First-principles data

We ran r2SCAN on vanadium incorporated on the Ta sublattice in Ta₂Ni₃Zn in P6₃/mmc (1-in-12 replacement) and found that its ΔE_sub is -0.3 eV.